First-principles data

| Formula | System | Method | Remark | Core-level Hf 4f7/2 binding-energy shift (relative to the substrate's own line) [eV] |
|---|---|---|---|---|
| clean (-111) face of HfO2 in the monoclinic phase | surface Hf atom (bonded to 6 O, and to Br of the adsorbate; 1.3 Å below the adsorbate-free surface's top heavy atom; one of 4 alike) beside reacted SiBr4 (split into Br3Si (on Hf and O) and Br (on Hf)), surface coverage 0.76 nm⁻² | PBEsol ΔSCF on r²SCAN+rVV10 geometries | its lab check passed, but had no case like this; other products may be lower; less sure for a transition metal in a compound | 0.00 |